{"compound": "InGa3TeSeS2", "space_group": "Cm", "method": "r2SCAN+D3(BJ)", "density [g/cm³]": 4.716, "mean distance to the nearest neighbour [Å]": 2.426, "lattice constant a [Å]": 16.64, "lattice constant b [Å]": 3.839, "lattice constant c [Å]": 6.596, "β of the conventional cell [°]": 96.56}
{"compound": "CsLiTe", "space_group": "P4/nmm", "method": "PBEsol", "density [g/cm³]": 4.354, "mean distance to the nearest neighbour [Å]": 3.165, "lattice constant a [Å]": 4.991, "lattice constant c [Å]": 8.188, "mean distance from the Cs site to its 9 nearest neighbours [Å]": 3.776}
{"compound": "PbSnTi2Zr2", "space_group": "I4mm", "method": "r²SCAN", "density [g/cm³]": 7.854, "mean distance to the nearest neighbour [Å]": 2.892, "lattice constant a [Å]": 4.025, "lattice constant c [Å]": 15.76, "mean distance from the Sn site to its 9 nearest neighbours [Å]": 2.907}
{"compound": "GaMg3N3", "space_group": "P4/mmm", "method": "r²SCAN", "density [g/cm³]": 3.683, "mean distance to the nearest neighbour [Å]": 1.951, "lattice constant a [Å]": 3.111, "lattice constant c [Å]": 8.601, "mean distance from the Ga site to its 2 nearest neighbours [Å]": 1.777}
{"compound": "ordered Cd0.2Hg0.8S0.6Te0.4", "space_group": "R3m", "method": "r²SCAN", "density [g/cm³]": 7.107, "mean distance to the nearest neighbour [Å]": 2.636, "lattice constant a [Å]": 4.366, "lattice constant c [Å]": 53.75, "mean distance from the Cd site to its 4 nearest neighbours [Å]": 2.784}
{"compound": "ordered Ta0.5Nb0.5Al3", "space_group": "P4/mmm", "method": "r²SCAN", "density [g/cm³]": 5.444, "mean distance to the nearest neighbour [Å]": 2.742, "lattice constant a [Å]": 4.918, "lattice constant c [Å]": 5.496, "mean distance from the Al site to its 8 nearest neighbours [Å]": 2.799}
{"compound": "Au4CuMn", "space_group": "P2/m", "method": "r²SCAN", "density [g/cm³]": 15.46, "mean distance to the nearest neighbour [Å]": 2.730, "mean distance from Cu to its 12 nearest neighbours [Å]": 2.787, "mean distance from Mn to its 12 nearest neighbours [Å]": 2.787}
{"compound": "Co2Sb2TiV", "space_group": "P-4m2", "method": "r²SCAN", "density [g/cm³]": 7.703, "mean distance to the nearest neighbour [Å]": 2.525, "lattice constant a [Å]": 4.119, "lattice constant c [Å]": 5.848, "mean distance from the Ti site to its 4 nearest neighbours [Å]": 2.526}
{"compound": "CoHf2", "space_group": "P-3m1", "method": "PBEsol", "density [g/cm³]": 13.34, "mean distance to the nearest neighbour [Å]": 2.692, "lattice constant a [Å]": 4.444, "lattice constant c [Å]": 6.057, "mean distance from the Co site to its 14 nearest neighbours [Å]": 3.102}
{"compound": "ordered In0.25Ga0.5Al0.25As", "space_group": "P3m1", "method": "r²SCAN", "density [g/cm³]": 4.991, "mean distance to the nearest neighbour [Å]": 2.478, "lattice constant a [Å]": 4.072, "lattice constant c [Å]": 13.46, "mean distance from the As site to its 4 nearest neighbours [Å]": 2.505}
{"compound": "Ag3AsO4", "space_group": "R3c", "method": "r²SCAN", "density [g/cm³]": 6.637, "mean distance to the nearest neighbour [Å]": 1.910, "lattice constant a [Å]": 8.670, "lattice constant c [Å]": 10.66, "mean distance from the As site to its 4 nearest neighbours [Å]": 1.702, "expt.": "Ag3AsO4 (phase not stated): density = 6.657 g/cm³ (298 K, cubic)"}
{"compound": "Ir3V2", "space_group": "I4/mmm", "method": "r²SCAN", "density [g/cm³]": 15.95, "mean distance to the nearest neighbour [Å]": 2.543, "lattice constant a [Å]": 3.129, "lattice constant c [Å]": 14.43, "mean distance from the Ir site to its first shell of neighbours [Å]": 2.712}
{"compound": "F6PtTl", "space_group": "C2/m", "method": "r2SCAN+rVV10", "density [g/cm³]": 8.061, "mean distance to the nearest neighbour [Å]": 2.021, "lattice constant a [Å]": 6.258, "lattice constant b [Å]": 7.245, "lattice constant c [Å]": 4.788, "β of the conventional cell [°]": 103.0}
{"compound": "AlW", "space_group": "P4/mmm", "method": "r²SCAN", "density [g/cm³]": 11.47, "mean distance to the nearest neighbour [Å]": 2.702, "lattice constant a [Å]": 2.702, "lattice constant c [Å]": 4.181, "mean distance from the W site to its 12 nearest neighbours [Å]": 2.789}
{"compound": "CsRb2KH4", "space_group": "Cmmm", "method": "r²SCAN", "density [g/cm³]": 2.651, "mean distance to the nearest neighbour [Å]": 2.951, "lattice constant a [Å]": 8.537, "lattice constant b [Å]": 12.03, "lattice constant c [Å]": 4.234, "mean distance from Rb to its 6 nearest neighbours [Å]": 3.009}
{"compound": "AgGa4InSSe4Te3", "space_group": "Cm", "method": "HSE06", "density [g/cm³]": 5.214, "mean distance to the nearest neighbour [Å]": 2.486, "lattice constant a [Å]": 8.012, "lattice constant b [Å]": 7.976, "lattice constant c [Å]": 12.28, "β of the conventional cell [°]": 90.91}
{"compound": "Ba2Bi2O2Te3", "space_group": "C2/m", "method": "HSE06", "density [g/cm³]": 6.665, "mean distance to the nearest neighbour [Å]": 2.556, "lattice constant a [Å]": 14.73, "lattice constant b [Å]": 4.388, "lattice constant c [Å]": 10.09, "β of the conventional cell [°]": 122.2}
{"compound": "BiSbO4", "space_group": "Cmc21", "method": "r²SCAN", "density [g/cm³]": 8.190, "mean distance to the nearest neighbour [Å]": 2.008, "lattice constant a [Å]": 3.953, "lattice constant b [Å]": 14.82, "lattice constant c [Å]": 5.466, "mean distance from the Sb site to its 6 nearest neighbours [Å]": 1.981}
{"compound": "cubic scandium nitride", "system": "under biaxial strain of +3% in the (110) plane", "method": "r²SCAN", "density [g/cm³]": 4.104, "mean distance to the nearest neighbour [Å]": 2.270, "shortest distance from Sc to its first shell of neighbours [Å]": 2.270, "longest distance from Sc to its first shell of neighbours [Å]": 2.317, "strain normal to the (110) plane [%]": -1.171, "expt.": "unstrained ScN (Fm-3m): density = 4.298 g/cm³ (X-ray)"}
{"compound": "IrRhIn2", "space_group": "P4/mmm", "method": "r²SCAN", "density [g/cm³]": 13.12, "mean distance to the nearest neighbour [Å]": 2.784, "mean distance from Rh to its 8 nearest neighbours [Å]": 2.784, "mean distance from Ir to its 8 nearest neighbours [Å]": 2.784}
{"compound": "Sr2Ir2GaSi", "space_group": "P4mm", "method": "r²SCAN", "density [g/cm³]": 7.825, "mean distance to the nearest neighbour [Å]": 2.683, "lattice constant a [Å]": 4.242, "lattice constant c [Å]": 7.754, "mean distance from the Si site to its 4 nearest neighbours [Å]": 2.392}
{"compound": "Mn2PSiY", "space_group": "I4mm", "method": "r²SCAN", "density [g/cm³]": 5.695, "mean distance to the nearest neighbour [Å]": 2.472, "lattice constant a [Å]": 3.822, "lattice constant c [Å]": 10.29, "mean distance from the Mn site to its 4 nearest neighbours [Å]": 2.354}
{"compound": "CoGa2Ta", "space_group": "F222", "method": "r²SCAN", "density [g/cm³]": 11.06, "mean distance to the nearest neighbour [Å]": 2.666, "mean distance from Co to its 12 nearest neighbours [Å]": 2.722, "mean distance from Ga to its 12 nearest neighbours [Å]": 2.722}
{"compound": "AsBa4Bi3InTl3", "space_group": "Cm", "method": "PBEsol", "density [g/cm³]": 7.388, "mean distance to the nearest neighbour [Å]": 3.155, "lattice constant a [Å]": 23.57, "lattice constant b [Å]": 4.816, "lattice constant c [Å]": 8.381, "β of the conventional cell [°]": 110.7}
{"compound": "ILa2O4Tm", "space_group": "P4/mmm", "method": "PBEsol", "density [g/cm³]": 6.944, "mean distance to the nearest neighbour [Å]": 2.458, "lattice constant a [Å]": 4.004, "lattice constant c [Å]": 9.510, "mean distance from the La site to its 4 nearest neighbours [Å]": 2.261}
{"compound": "beta-lithium antimonide", "system": "under biaxial strain of +3% in the (001) plane", "method": "r²SCAN", "density [g/cm³]": 3.295, "mean distance to the nearest neighbour [Å]": 2.860, "shortest distance from Sb to its first shell of neighbours [Å]": 2.860, "longest distance from Sb to its first shell of neighbours [Å]": 2.860, "strain normal to the (001) plane [%]": -2.775, "expt.": "unstrained Li3Sb (β, Fm-3m): density = 3.29 g/cm³"}
{"compound": "Be3Cd2Te7Zn2", "space_group": "R3m", "method": "r²SCAN", "density [g/cm³]": 5.448, "mean distance to the nearest neighbour [Å]": 2.551, "lattice constant a [Å]": 4.260, "lattice constant c [Å]": 74.22, "mean distance from the Te site to its first shell of neighbours [Å]": 2.593}
{"compound": "stannite Cu2ZnGeSe4", "space_group": "I-42m", "method": "r²SCAN", "density [g/cm³]": 5.540, "mean distance to the nearest neighbour [Å]": 2.405, "lattice constant a [Å]": 5.579, "lattice constant c [Å]": 11.19, "mean distance from the Ge site to its 4 nearest neighbours [Å]": 2.413, "expt.": "density = 5.549 g/cm³ (stannite, 300 K, X-ray), a = 5.606 Å (reported as stannite, Cu/Zn disorder likely, X-ray diffraction)"}
{"compound": "Sc4Ga3N7", "space_group": "R-3m", "method": "r²SCAN", "density [g/cm³]": 5.487, "mean distance to the nearest neighbour [Å]": 2.185, "lattice constant a [Å]": 3.107, "lattice constant c [Å]": 52.88, "mean distance from the Ga site to its 6 nearest neighbours [Å]": 2.156}
{"compound": "La2MgSr", "space_group": "Pmm2", "method": "r²SCAN", "density [g/cm³]": 4.362, "mean distance to the nearest neighbour [Å]": 3.475, "lattice constant a [Å]": 3.834, "lattice constant b [Å]": 4.853, "lattice constant c [Å]": 7.973, "mean distance from the Sr site to its 12 nearest neighbours [Å]": 3.877}
{"compound": "Hg3Pb2Se5", "space_group": "R3m", "method": "r²SCAN", "density [g/cm³]": 7.072, "mean distance to the nearest neighbour [Å]": 2.742, "lattice constant a [Å]": 4.386, "lattice constant c [Å]": 59.65, "mean distance from the Pb site to its 4 nearest neighbours [Å]": 2.970}
{"compound": "CSc3Zn", "space_group": "P63/m", "method": "r²SCAN", "density [g/cm³]": 3.833, "mean distance to the nearest neighbour [Å]": 2.347, "lattice constant a [Å]": 6.282, "lattice constant c [Å]": 5.381, "mean distance from the C site to its 6 nearest neighbours [Å]": 2.222}